Calculated properties

According to r²SCAN+rVV10, monoclinic Al3AsPSb (Cm) has a computed smallest direct gap of 1.132 eV.